According to HSEsol, a (100) slab of RuTa (Cmmm) (12.2 Å thick film) has a density of states within about 0.2 eV of the Fermi level of 0.661 states/eV per atom.

At the r2SCAN level, Ru substituting for Ir in TiIrAl5 (P4/mmm) (1 in 4) shows a density of states within about 0.4 eV of the Fermi level of 0.381 states/eV per atom.

At the PBEsol+DMFT level, NiMn3Ca2As4 (P-4m2) shows a largest lasting moment of a d shell in the paramagnet of 3.622 μB and a largest instantaneous moment of a d shell of 3.741 μB.

At the HSE06+D3 level, a 2D sheet of MoSSe (Pmmn) (1L nanosheet) shows an electron affinity of 3.9 eV.

At the r2SCAN level, HfYP2 (R-3m) shows a formation energy of -1.7 eV per atom.

According to HSE06, a neutral missing Zn atom in Zn2La13 (P-1) (30-atom host supercell) has a density of states within about 0.4 eV of the Fermi level of 1.130 states/eV per atom.

According to MS-PBEl, a (100) slab of Sc2YN3 (P4/nmm) (9.8 Å thick film) has an electron affinity of 2.1 eV.

At the HSE06 level, a (100) slab of PdRb2H4 (P42/mnm) (11.6 Å thick film) shows a calculated band gap of 4.1 eV.

At the HISS level, P substituting for As in Sc8CAs3S3 (R-3m) (1 in 6) shows a density of states within about 0.4 eV of the Fermi level of 0.392 states/eV per atom.

According to r2SCAN+rVV10, a neutral missing Ga atom (site 3 of 3) in Ga5In3N8 (Cm) (32-atom host supercell) has a net spin moment of the cell of 3 μB and a largest spin moment on one atom of 0.648 μB.

According to r2SCAN+D3(BJ), a 2D sheet of SiSbTe3 (R-3) (1L nanosheet) has a formation energy of -0.1 eV per atom.

At the vdW-DF2 level, Al6In3BC2 (C2/m) shows a density of states within about 0.4 eV of the Fermi level of 0.268 states/eV per atom.